Simulation summary

compound  symmetry  system  method  remark  result
low quartz (SiO₂)  -  Mg-Li pair (Mg_Si–Liᵢ), in its lowest form at each charge  HSE06  the spin is unsure; the supercell may bias an open shell's anisotropy; not checked against measurements  transition level above the valence band top at a hydrostatic volume change of -1.5% (+1/0) 1.134 eV; transition level above the valence band top at a hydrostatic volume change of +1.5% (+1/0) 1.103 eV; transition level above the valence band top at -2% biaxial strain in the (001) plane (+1/0) 1.179 eV; transition level above the valence band top at +2% biaxial strain in the (001) plane (+1/0) 1.046 eV; transition level above the valence band top at -1% strain under uniaxial stress along [100] in the most favourable orientation (+1/0) 1.130 eV; transition level above the valence band top at +1% strain under uniaxial stress along [100] in the most favourable orientation (+1/0) 1.091 eV
BN  F-43m  Be on B's site next to C on B's site, in its lowest form at each charge  HSE06  the pair may not be bound; a charge isn't stable at this strain; not checked against measurements  transition level above the valence band top at a hydrostatic volume change of -1.5% (0/-2) 5.852 eV; transition level above the valence band top at -2% biaxial strain in the (001) plane in the most favourable orientation (0/-2) 5.798 eV; transition level above the valence band top at +2% biaxial strain in the (001) plane in the most favourable orientation (0/-2) 5.310 eV
MgO  Fm3̄m  Ti-H pair (Ti_Mg–Hᵢ), in its lowest form at each charge  HSE06  the supercell may bias an open shell's anisotropy; not checked against measurements  transition level above the valence band top at a hydrostatic volume change of -1.5% (+1/0) 4.089 eV; transition level above the valence band top at a hydrostatic volume change of +1.5% (+1/0) 4.007 eV; transition level above the valence band top at -2% biaxial strain in the (001) plane in the most favourable orientation (+1/0) 4.042 eV; transition level above the valence band top at +2% biaxial strain in the (001) plane in the most favourable orientation (+1/0) 3.930 eV; transition level above the valence band top at -1% strain under uniaxial stress along [110] in the most favourable orientation (+1/0) 4.039 eV; transition level above the valence band top at +1% strain under uniaxial stress along [110] in the most favourable orientation (+1/0) 3.984 eV
diamond cubic Si  -  S-H pair (S_Si–Hᵢ), in its lowest form at each charge  HSE06  -  transition level above the valence band top at a hydrostatic volume change of -1.5% (+1/0) 1.087 eV; transition level above the valence band top at a hydrostatic volume change of +1.5% (+1/0) 1.106 eV; transition level above the valence band top at -1% strain under uniaxial stress along [110] in the most favourable orientation (+1/0) 1.020 eV
polar orthorhombic HfO₂  Pca2₁  N-Y pair (N_O–Y_Hf), in its lowest form at each charge  HSE06  the supercell may bias an open shell's anisotropy; not checked against measurements  transition level above the valence band top at a hydrostatic volume change of -1.5% (+2/+1) 1.787 eV; transition level above the valence band top at a hydrostatic volume change of +1.5% (+2/+1) 1.802 eV; transition level above the valence band top at -2% biaxial strain in the (001) plane (+2/+1) 1.688 eV; transition level above the valence band top at +2% biaxial strain in the (001) plane (+2/+1) 1.927 eV; transition level above the valence band top at -1% strain under uniaxial stress along [100] (+2/+1) 1.757 eV; transition level above the valence band top at +1% strain under uniaxial stress along [100] (+2/+1) 1.827 eV
wurtzite GaN  -  As-Mg pair (As_N–Mg_Ga), in its lowest form at each charge  HSE06  the pair may not be bound; not checked against measurements  transition level above the valence band top at a hydrostatic volume change of -1.5% (0/-1) 1.337 eV; transition level above the valence band top at a hydrostatic volume change of +1.5% (0/-1) 1.309 eV; transition level above the valence band top at -2% biaxial strain in the (001) plane (0/-1) 1.098 eV; transition level above the valence band top at +2% biaxial strain in the (001) plane (0/-1) 1.363 eV; transition level above the valence band top at -1% strain under uniaxial stress along [100] (0/-1) 1.251 eV; transition level above the valence band top at +1% strain under uniaxial stress along [100] (0/-1) 1.319 eV
β-Ga2O3  C2/m  S on O's site next to S on O's site, in its lowest form at each charge  HSE06  the pair may not be bound; its two charges lie on unlike sites or axes; not checked against measurements  transition level above the valence band top at a hydrostatic volume change of -1.5% (+2/0) 2.140 eV; transition level above the valence band top at a hydrostatic volume change of +1.5% (+2/0) 2.095 eV; transition level above the valence band top at -2% biaxial strain in the (001) plane (+2/0) 2.148 eV; transition level above the valence band top at +2% biaxial strain in the (001) plane (+2/0) 1.986 eV; transition level above the valence band top at -1% strain under uniaxial stress along [100] (+2/0) 2.119 eV; transition level above the valence band top at +1% strain under uniaxial stress along [100] (+2/0) 2.111 eV
rhombohedral perovskite LaAlO₃  -  substitutional vanadium on the Al site, in its lowest form at each charge  HSE06  rough, as the host's stress is far from linear; the supercell may bias an open shell's anisotropy; a doubtful electronic state; not checked against measurements  transition level above the valence band top at a hydrostatic volume change of -1.5% (+1/0) 2.796 eV; transition level above the valence band top at a hydrostatic volume change of +1.5% (+1/0) 2.684 eV; transition level above the valence band top at +2% biaxial strain in the (001) plane (+1/0) 2.508 eV; transition level above the valence band top at -1% strain under uniaxial stress along [100] in the most favourable orientation (+1/0) 2.675 eV; transition level above the valence band top at +1% strain under uniaxial stress along [100] in the most favourable orientation (+1/0) 2.693 eV
α-Ge  -  Si-H pair (Si_Ge–Hᵢ), in its lowest form at each charge  HSE06  -  transition level above the valence band top at a hydrostatic volume change of -1.5% (+1/-1) 0.259 eV; transition level above the valence band top at a hydrostatic volume change of +1.5% (+1/-1) 0.320 eV; transition level above the valence band top at -2% biaxial strain in the (001) plane in the most favourable orientation (+1/-1) 0.132 eV; transition level above the valence band top at +2% biaxial strain in the (001) plane in the most favourable orientation (+1/-1) 0.161 eV; transition level above the valence band top at -1% strain under uniaxial stress along [110] in the most favourable orientation (+1/-1) 0.214 eV; transition level above the valence band top at +1% strain under uniaxial stress along [110] in the most favourable orientation (+1/-1) 0.265 eV
4H-SiC  -  S-N pair (S_C–Nᵢ), in its lowest form at each charge  HSE06  not checked against measurements  transition level above the valence band top at a hydrostatic volume change of -1.5% (+1/-1) 2.895 eV; transition level above the valence band top at a hydrostatic volume change of +1.5% (+1/-1) 2.858 eV; transition level above the valence band top at +2% biaxial strain in the (001) plane (+1/-1) 2.923 eV; transition level above the valence band top at -1% strain under uniaxial stress along [100] in the most favourable orientation (+1/-1) 2.848 eV; transition level above the valence band top at +1% strain under uniaxial stress along [100] in the most favourable orientation (+1/-1) 2.910 eV
diamond (C)  -  substitutional Pd, in its lowest form at each charge  HSE06  the spin is unsure  transition level above the valence band top at a hydrostatic volume change of -1.5% (0/-1) 3.513 eV; transition level above the valence band top at a hydrostatic volume change of +1.5% (0/-1) 3.451 eV; transition level above the valence band top at -2% biaxial strain in the (001) plane in the most favourable orientation (0/-1) 3.474 eV; transition level above the valence band top at +2% biaxial strain in the (001) plane in the most favourable orientation (0/-1) 3.267 eV; transition level above the valence band top at -1% strain under uniaxial stress along [110] in the most favourable orientation (0/-1) 3.515 eV; transition level above the valence band top at +1% strain under uniaxial stress along [110] in the most favourable orientation (0/-1) 3.451 eV